MS2 gives orthorhombic ordered Mg0.5Cd0.5GaAlO4 (Imm2) (uniaxial [100] strain of -1%) an average electron effective mass of 0.29 m0.
GLLB-SC predicts that trigonal InScO3 (P3m1) has an average electron effective mass of 0.41 m0.